Calculations on a shorted PbTiO3-based FeCAP (P4mm phase, (001) orientation) with Pt(001) electrodes (21 cation planes thick, ending in TiO2, fcc Pt strained to fit the film, abrupt single-domain model, planes counted from the interface that the polarization points away from) with r2SCAN+rVV10 (remark: not checked against measurements) yield a mean cation Bader charge in cation plane 1 of 2.23 e, a mean cation Bader charge in cation plane 2 of 1.44 e, a mean cation Bader charge in cation plane 3 of 2.29 e, a mean cation Bader charge in cation plane 4 of 1.43 e, a mean cation Bader charge in cation plane 5 of 2.29 e and a mean cation Bader charge in cation plane 6 of 1.43 e. Calculations on HfCl4 adsorbed on a full inhibitor layer of acetic acid (bound by AcOH + OH* → C2H3O2* + H2O; 5.7 per nm²) on Co native oxide surface model: wurtzite CoO(0001), 5.7 OH/nm², all bridging (1.40 nm² cell, gas at 10 Pa) with transition-state theory on r2SCAN+rVV10 (remark: not checked against measurements; with estimated vibrations) yield a log10 of the equilibrium fractional coverage by the intact molecule, ignoring reactions (250 °C) of -9.2. With r2SCAN + T-matrix and Boltzmann transport, we obtain for O on Sb's site in AlSb [F-43m] (charge -1, O relaxed off the site, no free-carrier scattering, 1e20 defects/cm³) (remark: this method missed its lab check on dopants that give free carriers; the defect's scattering is probably a little low) a mean phonon-defect scattering rate from the force-constant change alone (0.5 THz) of 1.6 ns⁻¹, a mean phonon-defect scattering rate from the force-constant change alone (1 THz) of 91 ns⁻¹, a mean phonon-defect scattering rate from the force-constant change alone (1.5 THz) of 67 ns⁻¹, a mean phonon-defect scattering rate from the force-constant change alone (2 THz) of 73 ns⁻¹ and a mean phonon-defect scattering rate from the force-constant change alone (3 THz) of 110 ns⁻¹. With r2SCAN+rVV10, we obtain for the etch step (*O)3Si(CH3) + H2O(g) → (*O)2Si(CH3)(OH) + *OH (H2O breaking the Si-O back bond) on non-crystalline SiO2 carrying 4.1 Si-CH3 moieties per nm² (at the Si that starts bonded to O at 1.62, O at 1.64, O at 1.67 and C at 1.85 Å, whose 1.62 Å bond breaks, 1.45 nm² cell) (remark: this method missed its lab check on barriers; may include the release of crowding strain; one patch of a glass that a learned potential made; one site of one small amorphous model) an activation barrier (from the adsorbed state) of 1.46 eV, a transition-state energy (relative to the separated reactants) of 1.08 eV and a reverse barrier of 0.82 eV. With binary-encounter-Bethe (BEB) theory on Hartree-Fock orbitals with an ωB97M-V threshold, we obtain for gaseous MoCpF2 (name: (cyclopentadienyl)difluoromolybdenum) (remark: not checked against measurements; Hartree-Fock's electronic state may differ from DFT's; a ground state's spin is unsure) a total electron-impact ionization cross section at 8 eV of 0.0447 Å², a total electron-impact ionization cross section at 10 eV of 0.431 Å², a total electron-impact ionization cross section at 12 eV of 1.02 Å², a total electron-impact ionization cross section at 15 eV of 2.14 Å², a total electron-impact ionization cross section at 20 eV of 5.00 Å² and a total electron-impact ionization cross section at 30 eV of 9.90 Å². Calculations on an In atom (bonded to 6 O at 2.03 to 2.37 Å) in amorphous mixed oxide of indium, gallium and zinc in the atomic proportions 4:2:3 (defect-free, quenched sample 1) with LAK on r2SCAN geometries (remark: such values missed their lab check, which had only other elements; a learned potential made the glass) yield a quadrupole coupling C_Q of ¹¹⁵In of -307 MHz. Calculations on a complex of substitutional N and substitutional Ge (NSi–GeSi) in Si (charge -1, C3v symmetry) with PBEsol at r2SCAN's lattice yield a mean distance from N to 3 Si neighbours (for the defect's N, 64-site cell, one k-point) of 1.840 Å. With PBEsol ΔSCF on r2SCAN geometries, we obtain for a complex of an interstitial H atom and a vacant Si site (H_i–Va_Si) in sinoite (Si2N2O) (charge -3, atom: O with 1 H at 1.00 Å and 1 Si at 1.59 Å, 1.0 Å from the defect) (remark: such values missed their lab check) a core-level O 1s binding-energy shift (relative to the perfect crystal) of -2.51 eV. Calculations on an isolated pair of neutral Hg and Pb atoms (lowest electronic state found, relative to the separate atoms) with scalar-relativistic Hartree-Fock (remark: not checked against measurements; lacks spin-orbit coupling, which matters here) yield an interaction energy (2 Å apart) of 6.737 eV, an interaction energy (2.2 Å apart) of 2.943 eV, an interaction energy (2.4 Å apart) of 1.230 eV, an interaction energy (2.6 Å apart) of 0.463 eV and an interaction energy (2.8 Å apart) of 0.131 eV. With r2SCAN on r2SCAN+rVV10 geometries, we obtain for a surface Ru atom (bonded to 9 Ru, and to N of the adsorbate; 1.2 Å below the adsorbate-free surface's top heavy atom) beside the adsorbed product of the step NH3 → NH2* + H* (NH3 dissociates at a bond to H) on Ru(0001), with a quarter layer of O in hcp hollows (2×2) (coverage 0.99 per nm²) (remark: the product may have lower forms) a Bader charge of Ru (ground state) of 0.18 e and a Bader charge of Ru (with the core hole, counting its charge) of -0.14 e. With PBEsol ΔSCF on r2SCAN+rVV10 geometries, we obtain for a C atom (bonded to 2 C and O) of intact adsorbed hexafluoroacetylacetone (enol) on O(2×1)/Mo(110) with threefold-hollow adsorption at θ_O = 0.5 (coverage 0.89 per nm²) (remark: not checked against measurements; at best metastable, as a reacted form is lower) a core-level C 1s binding-energy shift (relative to C bonded to O and 2 C in gaseous Hhfac, 1.23, 1.43 and 1.54 Å from its heavy neighbours, after adding the adsorbate-free surface's work function) of -3.26 eV. Calculations on an O atom (bonded to 3 Hf at 1.97 to 2.09 Å; 3.8 Å from the defect's centre; 3.2 Å into the amorphous HfO2 from the interface) at an O vacancy (charge +1; spin moment 1 μB; 5.5 Å into the amorphous HfO2 from the interface) in a stack of a-HfO2/a-SiO2 stack with r2SCAN ΔSCF on HSE06 geometries (remark: atoms' shifts narrowly missed their lab check; one small model of the interface; the mean of any spin-split line) yield a core-level O 1s binding-energy shift (relative to the same atom without the defect) of 0.26 eV. With PBE0-D3(BJ), we obtain for gaseous MoCl4(NCMe)2 (NCMe: acetonitrile) a dipole moment of 0.08 D, a HOMO energy of -6.38 eV, a theoretical HOMO-LUMO gap of 2.90 eV, a zero-point energy of 261.7 kJ/mol, a standard entropy at 298 K of 570 J/(mol K) and a harmonic wavenumber of the strongest infrared band of 365 cm-1. Calculations on an O atom (bonded to 1 Ga and 2 Zn; 2.95 Å from the defect) at an O vacancy holding one H (charge -1; as H on metal; the missing O was bonded to 2 In, 1 Ga and 1 Zn; nearest metals In at 2.1 Å, Zn at 2.1 Å, Ga at 2.1 Å, In at 2.2 Å and Zn at 3.3 Å) in amorphous mixed oxide of indium, gallium and zinc in the atomic proportions 2:1:3 with r²SCAN (remark: not checked against measurements; a learned potential made the glass; metals trap two of the electrons, and in HSE06 such forms are almost never as stable as charge +1; includes a lasting rearrangement of the glass; without the cell's charged background, about 0.2 eV higher per unit of positive charge; with the core hole its sign may differ) yield an initial-state O 1s binding-energy shift (relative to its element's mean in the defect-free film) of 0.10 eV and an initial-state O 1s binding-energy shift (relative to the same atom without the defect) of -0.08 eV. Calculations on substitutional P at a top-layer Si site of the Si-terminated IrSi(011) surface (axes b < a < c) with RPBE on rescaled rev-vdW-DF2 geometries (remark: the same calculation in rev-vdW-DF2 missed its lab check on pure metals) yield a substitution energy (P taken from gaseous PH3 minus 3/2 H2, Si returned to solid Si) of 0.03 eV and a segregation energy (from the like site 4.5 Å deep, negative if this site is favored) of -0.46 eV. With transition-state theory on ωB97M-V//r2SCAN+rVV10, we obtain for the reaction NH3(g) → NH2* + H* (dissociative adsorption; NH2 goes to the Al atom and H to the N atom) at two bonded surface atoms (bare Al and bare N) on clean (10-10) surface of AlN (1.23 nm² cell) (remark: r2SCAN+rVV10 missed its lab check on barriers) a log10 of the rate constant of crossing the barrier in s⁻¹ (from the adsorbed state, 1100 °C) of 10.7, a log10 of the rate constant of crossing the barrier in s⁻¹ (from the adsorbed state, 1350 °C) of 11.1 and a log10 of the rate constant of crossing the barrier in s⁻¹ (from the adsorbed state, 1600 °C) of 11.5.